We ran r2SCAN+rVV10 on cubic CrN(100) on tetragonal AlGaAs2(100) [zincblende (110)] and found that its ideal work of separation is 0.95 J m-2, its smallest cross-interface atomic separation is 2.00 Å and its interfacial dipole energy is -1.23 eV.

When cubic NdMg2(100) on orthorhombic PbZrO3(001) is calculated with r2SCAN+rVV10, the smallest cross-interface atomic separation is 2.11 Å and the interfacial dipole energy is 1.44 eV.